Simulation summary

crystal & case & theory & remark & result \\
\hline
reactant-complex minimum on the gas-phase potential energy surface for the oxidative addition Ni(PF$_3$)$_3$ + Si$_2$H$_6$ → Ni(SiH$_3$)$_2$(PF$_3$)$_3$ & singlet & ωB97X-D3(BJ) & - & entropy at 298 K and 1 bar relative to the separated reactants -169.7 J/(mol K); Ni-H distance (additional bond between the two reactants) 1.58 Å; Ni-H Mayer bond order (additional bond between the two reactants) 0.36; total Hirshfeld charge on the first reactant's atoms -0.01 e \\
the product complex of the gas-phase ligand exchange TaF5 + SiH2Cl2 → TaClF4 + SiH2ClF & singlet & ωB97X-D3(BJ) & - & entropy at 298 K and 1 bar relative to the separated reactants -149.4 J/(mol K); total Hirshfeld charge on the first reactant's atoms -0.08 e \\
reactant complex of the gas-phase ligand exchange Si(CH3)3(N(CH3)2) + AlH3 → SiH(CH3)3 + AlH2(N(CH3)2) & singlet & ωB97X-D3(BJ) & - & entropy at 298 K and 1 bar relative to the separated reactants -170.9 J/(mol K); total Hirshfeld charge on the first reactant's atoms 0.32 e \\
WO$_2$Cl$_2$···SiH$_3$ pre-reaction complex for gas-phase abstraction leading to WO$_2$Cl + SiH$_3$Cl & doublet & ωB97X-D3(BJ) & - & entropy at 298 K and 1 bar relative to the separated reactants -141.2 J/(mol K); W-Si distance (additional bond between the two reactants) 2.74 Å; W-Si Mayer bond order (additional bond between the two reactants) 0.46; total Hirshfeld charge on the first reactant's atoms -0.17 e; net spin population on the first reactant's atoms 0.57 \\
reactant complex of the gas-phase reaction HfCpCl3 + Si(OH)(CH3)(OSiH3)2 → Hf(OSi(CH3)(OSiH3)2)CpCl2 + HCl & singlet; second reactant: a molecular model of a silanol beside a methyl; surface modeled: a low-k organosilicate & ωB97X-D3(BJ) & - & entropy at 298 K and 1 bar relative to the separated reactants -228.5 J/(mol K); total Hirshfeld charge on the first reactant's atoms -0.07 e \\
product complex of the gas-phase abstraction Rh(acac)(cod) + OH → Rh(cyclo[CH2CH2CHCHCH2CHCHCH])(acac) + H2O & doublet; acac: acetylacetonate, cod: 1,5-cyclooctadiene & ωB97X-D3(BJ) & - & entropy at 298 K and 1 bar relative to the separated reactants -102.5 J/(mol K); total Hirshfeld charge on the first reactant's atoms 0.18 e; net spin population on the first reactant's atoms 1.00 \\
pre-abstraction complex for WF$_5$ + H → WF$_4$ + HF (gas phase) & singlet & ωB97X-D3(BJ) & - & entropy at 298 K and 1 bar relative to the separated reactants -119.9 J/(mol K); W-H distance (additional bond between the two reactants) 1.71 Å; W-H Mayer bond order (additional bond between the two reactants) 0.95; total Hirshfeld charge on the first reactant's atoms 0.06 e \\
the product complex of the gas-phase protolysis Co(CH2CHCH2)(CO)3 + HCl → CoCl(CO)3 + CH3CHCH2 & singlet & ωB97X-D3(BJ) & - & entropy at 298 K and 1 bar relative to the separated reactants -132.1 J/(mol K); total Hirshfeld charge on the first reactant's atoms 0.23 e \\
initial complex formed between MoO$_2$Br$_2$ and H$_2$O$_2$ in the gas phase before protolytic cleavage to MoO$_2$(OOH)Br and HBr & singlet & ωB97X-D3(BJ) & - & entropy at 298 K and 1 bar relative to the separated reactants -153.8 J/(mol K); total Hirshfeld charge on the first reactant's atoms -0.07 e \\
the product complex of the gas-phase protolysis Ru(C2H5)Cp(CO)2 + HI → Ru(C2H5)I(CO)2 + CpH & singlet & ωB97X-D3(BJ) & - & entropy at 298 K and 1 bar relative to the separated reactants -148.5 J/(mol K); total Hirshfeld charge on the first reactant's atoms 0.23 e \\
reactant complex of the gas-phase oxygen transfer Rh(acac) + N2O → RhO(acac) + N2 & triplet; acac: acetylacetonate & ωB97X-D3(BJ) & a ground state's spin is unsure & entropy at 298 K and 1 bar relative to the separated reactants -140.7 J/(mol K) \\
the product complex of the gas-phase ligand exchange AlH(CH3)2 + BCl3 → AlH(CH3)Cl + BCl2CH3 & singlet & ωB97X-D3(BJ) & - & entropy at 298 K and 1 bar relative to the separated reactants -165.0 J/(mol K); Al-B distance (additional bond between the two reactants) 2.47 Å; Al-B Mayer bond order (additional bond between the two reactants) 0.17; Al-Cl distance (additional bond between the two reactants) 2.20 Å; Al-Cl Mayer bond order (additional bond between the two reactants) 0.79; H-B distance (additional bond between the two reactants) 1.27 Å \\